DFT results

Task: estimate the r²SCAN + T-matrix and Boltzmann transport result for Y replacing Ge in argutite (germanium dioxide) (q = -1, defect density 1×10²⁰ cm⁻³, without phonon-carrier scattering, orientational average) (remark: this method missed its lab check on dopants that give free carriers; the defect's scattering is probably a little low; rough, as an atom is too loosely held to be harmonic).
Answer: κL (300 K, defect IFC perturbation only) 40.3 W m⁻¹ K⁻¹

Q: What does HSE06 (partly with r²SCAN force constants) + T-matrix and Boltzmann transport give for Bi on C's site in 3C-SiC (F-43m) (charge +1, no free-carrier scattering, 1e20 defects/cm³) (remark: the same calculation in r2SCAN missed its lab check on dopants that give free carriers; the defect's scattering is probably a little low)?
A: The LTC at 300 K with a 20 nm boundary MFP is 29.1 W m⁻¹ K⁻¹, the LTC at 300 K with a 100 nm boundary MFP is 61.8 W m⁻¹ K⁻¹ and the LTC at 300 K with a 1000 nm boundary MFP is 94.3 W m⁻¹ K⁻¹.

Task: estimate the HSE06 (partly with r²SCAN force constants) + T-matrix and Boltzmann transport result for Nb on Al's site in alpha-Al2O3 (R-3c) (charge -1, 3 unpaired electrons, no free-carrier scattering, 1e20 defects/cm³, averaged over directions) (remark: the same calculation in r2SCAN missed its lab check on dopants that give free carriers; leaves out scattering by the defect's spin or reorientation).
Answer: κ_lat at 300 K with the defects modeled as pure mass disorder 30.4 W m⁻¹ K⁻¹

Task: estimate the HSE06 (partly with r²SCAN force constants) + T-matrix and Boltzmann transport result for La on Ga's site in wurtzite GaN (P63mc) (neutral, 1e20 defects/cm³, averaged over directions) (remark: the same calculation in r2SCAN missed its lab check; from a small supercell, whose images affect the defect strongly).
Answer: κ_lat at 300 K with the defects modeled as pure mass disorder 146 W m⁻¹ K⁻¹ and κL (300 K, defect IFC perturbation only) 109 W m⁻¹ K⁻¹